{"compound": "N4OSTi4", "space_group": "#8", "system": "+3.38% shear strain between [001] and [010]", "method": "PBE", "calculated electronic band gap [eV]": 1.83}
{"compound": "KMgAs", "space_group": "P4/nmm", "method": "PBE0@PBE", "calculated electronic band gap [eV]": 2.58}